Calculated properties

| Crystal | Case | Functional | Remark | Result |
|---|---|---|---|---|
| amorphous 1:1:2 indium-gallium-zinc oxide | In atom (neighbours O at 2.07, 2.11, 2.19 and 2.26 Å; H at 1.80 and 2.44 Å; nearest metal Zn at 3.07 Å; 1.8 Å from the defect) at an O vacancy holding two H (charge 0; as two H on metals; the missing O was bonded to 1 In, 1 Ga and 2 Zn; nearest metals In at 2.1 Å, Zn at 2.1 Å, Zn at 2.1 Å, Ga at 2.5 Å and Zn at 3.4 Å) | HSE06 ΔSCF on r2SCAN geometries | not checked against measurements; a learned potential made the glass | ΔEB(In 3d) with respect to the pristine-film In average 0.14 eV |
| amorphous HfO2 on an amorphous In2O3 substrate | In atom (bonded to 4 O at 2.04 to 2.20 Å and 2 F at 2.30 to 2.37 Å; bonded to the added F; 4.4 Å into the amorphous In2O3 from the interface) at an O vacancy with added 2 F (charge 0; 5.5 Å into the amorphous In2O3 from the interface) in a stack | r2SCAN ΔSCF on HSE06 geometries | atoms' shifts narrowly missed their lab check; one small model of the interface; includes a wider rearrangement of the stack | In 3d chemical shift from the average binding energy in the bulk-like region of the amorphous In2O3 in the absence of the defect 0.27 eV |
| amorphous In-Ga oxide (In:Ga = 2:1) | In atom (neighbours O at 2.09, 2.15, 2.16, 2.23 and 2.27 Å; nearest metal Ga at 3.12 Å; 3.55 Å from the defect) at an O vacancy (charge +2; the missing O was bonded to 2 In and 1 Ga; nearest metals Ga at 2.0 Å, In at 2.2 Å, In at 2.6 Å, In at 3.0 Å and Ga at 3.4 Å) | LAK ΔSCF on r2SCAN geometries | not checked against measurements; a learned potential made the glass; without the cell's charged background, about 0.2 eV higher per unit of positive charge | ΔEB(In 3d) with respect to the pristine-film In average 0.23 eV |
| amorphous In-Zn oxide (In:Zn = 2:1) | In atom (neighbours O at 2.06, 2.13, 2.20 and 2.21 Å; H at 1.77 Å; nearest metal Zn at 3.24 Å; 1.77 Å from the defect) at an O vacancy holding two H (charge +2; as one H on metal and a hydroxyl; the missing O was bonded to 4 In; nearest metals In at 2.1 Å, In at 2.3 Å, In at 2.3 Å, In at 2.7 Å and Zn at 3.7 Å) | HSE06 ΔSCF on r2SCAN geometries | not checked against measurements; a learned potential made the glass; without the cell's charged background, about 0.2 eV higher per unit of positive charge | ΔEB(In 3d) with respect to the pristine-film In average 0.13 eV |
| amorphous In-Ga-Zn oxide (In:Ga:Zn = 3:1:2) | In atom (with a share of the trapped electrons; neighbours O at 2.15, 2.17, 2.23 and 2.23 Å; nearest metal In at 2.78 Å; 4.21 Å from the defect) at interstitial H (charge -1; as a hydroxyl; nearest metals Ga at 2.3 Å, Zn at 2.5 Å, In at 2.6 Å, In at 2.8 Å and Zn at 2.8 Å) | r2SCAN ΔSCF | not checked against measurements; a learned potential made the glass; it may ionize in a larger cell; metals trap two of the electrons, and in HSE06 such forms are almost never as stable as charge +1; without the cell's charged background, about 0.2 eV higher per unit of positive charge | ΔEB(In 3d) with respect to the pristine-film In average -0.60 eV |
| amorphous 4:1:1 indium-gallium-zinc oxide | In atom (neighbours O at 2.16, 2.22, 2.27, 2.32 and 2.49 Å; H at 1.78 Å; nearest metal Zn at 3.15 Å; 1.78 Å from the defect) at two interstitial H from a split H2 (charge 0; as one H on metal and a hydroxyl; the metals nearest to either H are In at 1.8 Å, In at 2.6 Å, In at 2.6 Å, In at 2.6 Å and In at 2.7 Å) | r2SCAN ΔSCF | not checked against measurements; a learned potential made the glass | ΔEB(In 3d) with respect to the pristine-film In average 0.08 eV |
| amorphous 1:2:1 indium-gallium-zinc oxide | In atom (with a share of the trapped electrons; neighbours O at 2.11, 2.11 and 2.24 Å; nearest metal In at 2.91 Å; 3.6 Å from the defect) at an O vacancy holding one H (charge -1; as H on metal; the missing O was bonded to 1 In and 2 Ga; nearest metals Ga at 1.9 Å, Ga at 1.9 Å, Zn at 3.0 Å, Ga at 3.1 Å and Ga at 3.2 Å) | HSE06 ΔSCF on r2SCAN geometries | not checked against measurements; a learned potential made the glass; it may ionize in a larger cell; metals trap two of the electrons, and in HSE06 such forms are almost never as stable as charge +1; includes a lasting rearrangement of the glass; without the cell's charged background, about 0.2 eV higher per unit of positive charge | ΔEB(In 3d) with respect to the pristine-film In average -0.87 eV |
| amorphous 3:2:1 indium-gallium-zinc oxide | In atom (with a share of the trapped electrons; neighbours O at 2.07, 2.17, 2.20 and 2.27 Å; nearest metal In at 2.79 Å; 2.82 Å from the defect) at interstitial H (charge -1; as a hydroxyl; nearest metals Ga at 2.4 Å, In at 2.8 Å, In at 3.0 Å, In at 3.2 Å and Ga at 3.2 Å) | HSE06 ΔSCF on r2SCAN geometries | not checked against measurements; a learned potential made the glass; it may ionize in a larger cell; metals trap two of the electrons, and in HSE06 such forms are almost never as stable as charge +1; includes a lasting rearrangement of the glass; without the cell's charged background, about 0.2 eV higher per unit of positive charge | ΔEB(In 3d) with respect to the pristine-film In average -0.52 eV |